DFT results

According to r2SCAN with half a core hole, an O atom (of a hydroxyl; neighbours Ga at 1.93 Å (which has 4 O), In at 2.28 Å (6 O); H at 1.010 Å; 1.01 Å from the defect) at interstitial H (charge +1; as a hydroxyl; nearest metals Ga at 2.4 Å, In at 2.7 Å, Ga at 2.8 Å, In at 2.8 Å and In at 2.8 Å) in amorphous mixed oxide of indium, gallium and zinc in the atomic proportions 4:2:3 (remark: such values missed their lab check; a learned potential made the glass) has a chemical shift of the O K absorption edge onset vs. the same atom with the defect absent of 1.83 eV and a defect-induced shift of the same atom's O K-edge absorption centroid of 1.90 eV.
According to r2SCAN with half a core hole, an O atom (of a hydroxyl; neighbours Ga at 1.93 Å (which has 4 O), Zn at 2.18 Å (4 O); H at 0.975 Å; 0.98 Å from the defect) at interstitial H (charge +1; as a hydroxyl; nearest metals Ga at 2.4 Å, Zn at 2.5 Å, Zn at 2.7 Å, Zn at 2.7 Å and Zn at 3.2 Å) in a-InGaZnO4 (low density, 4.75 g/cc) (remark: such values missed their lab check; a learned potential made the glass) has a chemical shift of the O K absorption edge onset vs. the same atom with the defect absent of 1.76 eV and a defect-induced shift of the same atom's O K-edge absorption centroid of 1.11 eV.
According to r2SCAN with half a core hole, an O atom (neighbours Zn at 2.05 Å (which has 4 O), In at 2.15 Å (6 O), In at 2.21 Å (5 O), In at 2.27 Å (6 O); 2.4 Å from the defect) at an O vacancy (charge +2; the missing O was bonded to 4 In; nearest metals In at 2.2 Å, In at 2.4 Å, In at 2.4 Å, In at 2.4 Å and Zn at 3.6 Å) in amorphous mixed oxide of indium, gallium and zinc in the atomic proportions 5:1:3 (remark: such values missed their lab check; a learned potential made the glass) has a chemical shift of the O K absorption edge onset vs. the same atom with the defect absent of 0.12 eV and a defect-induced shift of the same atom's O K-edge absorption centroid of -0.36 eV.
At the r2SCAN with half a core hole level, an O atom (neighbours Zn at 1.99 Å (which has 4 O), In at 2.08 Å (5 O), In at 2.08 Å (5 O); 2.75 Å from the defect) at an O vacancy (charge 0; the missing O was bonded to 1 In and 2 Ga; nearest metals Ga at 1.6 Å, Ga at 1.6 Å, In at 2.1 Å, Zn at 3.2 Å and In at 3.2 Å) in amorphous mixed oxide of indium, gallium and zinc in the atomic proportions 2:1:1 (remark: such values missed their lab check; a learned potential made the glass) shows a chemical shift of the O K absorption edge onset vs. the same atom with the defect absent of -0.54 eV and a defect-induced shift of the same atom's O K-edge absorption centroid of -0.26 eV.
At the r2SCAN with a full core hole level, an O atom (neighbours Zn at 1.87 Å (which has 4 O), Zn at 1.89 Å (4 O), Zn at 1.89 Å (5 O); 1.98 Å from the defect) at an O vacancy (charge +2; the missing O was bonded to 1 Ga and 3 Zn; nearest metals Zn at 1.8 Å, Zn at 2.3 Å, Zn at 2.3 Å, Ga at 2.3 Å and Ga at 3.2 Å) in amorphous mixed oxide of indium, gallium and zinc in the atomic proportions 1:1:4 (remark: such values missed their lab check; a learned potential made the glass; includes a lasting rearrangement of the glass) shows a chemical shift of the O K absorption edge onset vs. the same atom with the defect absent of -0.16 eV and a defect-induced shift of the same atom's O K-edge absorption centroid of -0.11 eV.
At the LAK with a full core hole on r2SCAN geometries level, an O atom (of a hydroxyl; neighbours Ga at 2.15 Å (which has 5 O), In at 2.16 Å (5 O); H at 0.967 Å; 0.97 Å from the defect) at interstitial H (charge +1; as a hydroxyl; nearest metals Ga at 2.6 Å, In at 2.6 Å, In at 2.6 Å, In at 3.0 Å and Zn at 3.2 Å) in amorphous mixed oxide of indium, gallium and zinc in the atomic proportions 3:1:1 (remark: such values missed their lab check; a learned potential made the glass) shows a chemical shift of the O K absorption edge onset vs. the same atom with the defect absent of 1.12 eV and a defect-induced shift of the same atom's O K-edge absorption centroid of 0.63 eV.
At the LAK with a full core hole on r2SCAN geometries level, an O atom (of a hydroxyl; neighbours In at 2.14 Å (which has 5 O), In at 2.25 Å (6 O); H at 0.989 Å; 0.99 Å from the defect) at interstitial H (charge +1; as a hydroxyl; nearest metals In at 2.7 Å, In at 2.7 Å, In at 2.8 Å, In at 3.1 Å and In at 3.3 Å) in In2O3 with an amorphous structure (remark: such values missed their lab check; a learned potential made the glass; includes a lasting rearrangement of the glass) shows a chemical shift of the O K absorption edge onset vs. the same atom with the defect absent of 1.92 eV and a defect-induced shift of the same atom's O K-edge absorption centroid of 1.28 eV.
According to r2SCAN with a full core hole, an O atom (of a hydroxyl; neighbours Zn at 2.00 Å (which has 4 O), Zn at 2.12 Å (5 O), Zn at 2.19 Å (5 O); H at 0.990 Å; 0.99 Å from the defect) at interstitial H (charge +1; as a hydroxyl; nearest metals Zn at 2.4 Å, Zn at 2.5 Å, Zn at 2.6 Å, Zn at 2.8 Å and Zn at 2.9 Å) in amorphous mixed oxide of indium, gallium and zinc in the atomic proportions 1:3:6 (remark: such values missed their lab check; a learned potential made the glass; includes a lasting rearrangement of the glass) has a chemical shift of the O K absorption edge onset vs. the same atom with the defect absent of 1.19 eV and a defect-induced shift of the same atom's O K-edge absorption centroid of 0.57 eV.
According to r2SCAN with half a core hole, an O atom (neighbours Ga at 1.88 Å (which has 4 O), Ga at 1.89 Å (4 O), Ga at 1.95 Å (5 O); 1.97 Å from the defect) at an O vacancy (charge +2; the missing O was bonded to 2 Ga; nearest metals Ga at 2.4 Å, Ga at 2.7 Å, Ga at 3.0 Å, Ga at 3.3 Å and Ga at 3.5 Å) in Ga2O3 with an amorphous structure (remark: such values missed their lab check; a learned potential made the glass) has a chemical shift of the O K absorption edge onset vs. the same atom with the defect absent of -0.24 eV and a defect-induced shift of the same atom's O K-edge absorption centroid of -0.43 eV.
At the r2SCAN with half a core hole level, a hydroxyl's O at interstitial H (charge +1) in In-Zn-O in the amorphous phase (In:Zn at. ratio 1:3) (remark: such values missed their lab check; a learned potential made the glass; some sites include a lasting rearrangement of the glass) shows a site-averaged O K-edge onset shift ΔE_onset (15 sites, relative to the same atom in the defect-free cell) of 1.91 eV, a chemical shift of the O K absorption edge onset relative to the same atom with no defect (bottom of the range over 15 sites) of 1.06 eV, a change in onset energy of an atom's O K-edge absorption on introducing the defect, highest of 15 sites of 2.38 eV, a 1σ dispersion of the change in onset position of the oxygen K absorption edge over 15 sites of 0.35 eV, an O K-edge onset shift relative to the same atom without the defect, averaged over the 3 sites bonded to 1 In and 2 Zn of 2.03 eV and a shift of the onset of the O K-edge absorption (relative to the same atom without the defect, mean over the 9 sites where it's bonded to 3 Zn) of 2.04 eV.
At the r2SCAN with a full core hole level, an O atom (of a hydroxyl; neighbours Ga at 1.88 Å (which has 4 O), Ga at 2.12 Å (5 O), In at 2.39 Å (6 O); H at 0.999 Å; 1.0 Å from the defect) at interstitial H (charge +1; as a hydroxyl; nearest metals Ga at 2.3 Å, Ga at 2.3 Å, Ga at 2.5 Å, Ga at 2.9 Å and In at 3.2 Å) in In-Ga-O in the amorphous phase (In:Ga at. ratio 1:1) (remark: such values missed their lab check; a learned potential made the glass) shows a chemical shift of the O K absorption edge onset vs. the same atom with the defect absent of 1.36 eV and a defect-induced shift of the same atom's O K-edge absorption centroid of 0.89 eV.
According to r2SCAN with half a core hole, an O atom (neighbours Zn at 1.85 Å (which has 4 O), In at 2.13 Å (6 O), In at 2.19 Å (6 O); 3.82 Å from the defect) at an O vacancy (charge 0; the missing O was bonded to 4 In; nearest metals In at 1.7 Å, In at 2.2 Å, In at 2.3 Å, In at 2.6 Å and Zn at 3.1 Å) in In-Zn-O in the amorphous phase (In:Zn at. ratio 1:1) (remark: such values missed their lab check; a learned potential made the glass; includes a lasting rearrangement of the glass) has a chemical shift of the O K absorption edge onset vs. the same atom with the defect absent of -0.22 eV and a defect-induced shift of the same atom's O K-edge absorption centroid of 0.32 eV.
According to LAK with a full core hole on r2SCAN geometries, an O atom (neighbours Ga at 1.80 Å (which has 4 O), In at 2.11 Å (5 O), In at 2.17 Å (5 O); 1.6 Å from the defect) at an O vacancy (charge +2; the missing O was bonded to 2 In, 1 Ga and 1 Zn; nearest metals Zn at 2.0 Å, Ga at 2.4 Å, In at 2.4 Å, In at 2.4 Å and Zn at 3.2 Å) in amorphous mixed oxide of indium, gallium and zinc in the atomic proportions 2:1:2 (remark: such values missed their lab check; a learned potential made the glass; includes a lasting rearrangement of the glass) has a chemical shift of the O K absorption edge onset vs. the same atom with the defect absent of 0.12 eV and a defect-induced shift of the same atom's O K-edge absorption centroid of -0.01 eV.
At the r2SCAN with a full core hole level, an O atom (of a hydroxyl; neighbours Zn at 1.92 Å (which has 4 O), Zn at 1.99 Å (5 O); H at 0.964 Å; 0.96 Å from the defect) at interstitial H (charge +1; as a hydroxyl; nearest metals Zn at 2.4 Å, Zn at 2.5 Å, Zn at 2.7 Å, Ga at 3.1 Å and Ga at 3.1 Å) in amorphous mixed oxide of indium, gallium and zinc in the atomic proportions 1:2:1 (remark: such values missed their lab check; a learned potential made the glass) shows a chemical shift of the O K absorption edge onset vs. the same atom with the defect absent of 1.03 eV and a defect-induced shift of the same atom's O K-edge absorption centroid of 0.63 eV.
At the LAK with a full core hole on r2SCAN geometries level, an O atom (neighbours Ga at 1.87 Å (which has 5 O), In at 2.10 Å (6 O), In at 2.10 Å (5 O); 2.39 Å from the defect) at an O vacancy (charge +2; the missing O was bonded to 3 In and 1 Zn; nearest metals In at 2.4 Å, In at 2.4 Å, In at 2.5 Å, Zn at 2.5 Å and Zn at 3.2 Å) in amorphous In-Ga-Zn oxide (In:Ga:Zn = 4:1:1) (remark: such values missed their lab check; a learned potential made the glass) shows a chemical shift of the O K absorption edge onset vs. the same atom with the defect absent of -0.28 eV and a defect-induced shift of the same atom's O K-edge absorption centroid of 0.22 eV.
At the r2SCAN with a full core hole level, an O atom (neighbours Ga at 1.87 Å (which has 4 O), In at 2.09 Å (5 O), In at 2.10 Å (4 O); 2.35 Å from the defect) at an O vacancy (charge 0; the missing O was bonded to 3 In; nearest metals In at 1.7 Å, In at 2.1 Å, In at 2.1 Å, In at 3.1 Å and In at 3.6 Å) in amorphous mixed oxide of indium, gallium and zinc in the atomic proportions 10:1:1 (remark: such values missed their lab check; a learned potential made the glass) shows a chemical shift of the O K absorption edge onset vs. the same atom with the defect absent of -0.44 eV and a defect-induced shift of the same atom's O K-edge absorption centroid of 0.00 eV.
At the r2SCAN with half a core hole level, an O atom (neighbours In at 2.12 Å (which has 5 O), In at 2.13 Å (5 O), In at 2.21 Å (5 O), In at 2.44 Å (6 O); 1.59 Å from the defect) at an O vacancy (charge +2; the missing O was bonded to 3 In; nearest metals In at 2.3 Å, In at 2.4 Å, In at 2.5 Å, In at 2.8 Å and Ga at 3.7 Å) in amorphous In-Ga oxide (In:Ga = 3:1) (remark: such values missed their lab check; a learned potential made the glass) shows a chemical shift of the O K absorption edge onset vs. the same atom with the defect absent of 0.15 eV and a defect-induced shift of the same atom's O K-edge absorption centroid of -0.13 eV.
According to r2SCAN with a full core hole, an O atom (neighbours Ga at 1.91 Å (which has 4 O), Zn at 2.01 Å (4 O), In at 2.26 Å (5 O), In at 2.28 Å (5 O); 2.14 Å from the defect) at an O vacancy (charge +2; the missing O was bonded to 1 In, 1 Ga and 2 Zn; nearest metals Zn at 2.0 Å, Ga at 2.1 Å, In at 2.3 Å, Zn at 2.8 Å and Zn at 3.0 Å) in amorphous mixed oxide of indium, gallium and zinc in the atomic proportions 5:1:6 (remark: such values missed their lab check; a learned potential made the glass) has a chemical shift of the O K absorption edge onset vs. the same atom with the defect absent of -0.17 eV and a defect-induced shift of the same atom's O K-edge absorption centroid of -0.02 eV.
According to r2SCAN with half a core hole, an O atom (of a hydroxyl; neighbours Ga at 1.89 Å (which has 4 O), Zn at 2.10 Å (4 O); H at 0.970 Å; 0.97 Å from the defect) at interstitial H (charge +1; as a hydroxyl; nearest metals Ga at 2.3 Å, Zn at 2.4 Å, Ga at 3.3 Å, Zn at 3.3 Å and Zn at 3.4 Å) in amorphous mixed oxide of indium, gallium and zinc in the atomic proportions 1:3:2 (remark: such values missed their lab check; a learned potential made the glass) has a chemical shift of the O K absorption edge onset vs. the same atom with the defect absent of 2.12 eV and a defect-induced shift of the same atom's O K-edge absorption centroid of 1.11 eV.
According to r2SCAN with a full core hole, an O atom (neighbours Ga at 1.86 Å (which has 5 O), Zn at 1.96 Å (4 O), In at 2.08 Å (6 O); 2.16 Å from the defect) at an O vacancy (charge +2; the missing O was bonded to 2 In and 1 Ga; nearest metals In at 2.2 Å, In at 2.5 Å, Ga at 3.0 Å, Ga at 3.1 Å and In at 3.3 Å) in amorphous mixed oxide of indium, gallium and zinc in the atomic proportions 3:1:2 (remark: such values missed their lab check; a learned potential made the glass; includes a lasting rearrangement of the glass) has a chemical shift of the O K absorption edge onset vs. the same atom with the defect absent of -0.46 eV and a defect-induced shift of the same atom's O K-edge absorption centroid of 0.15 eV.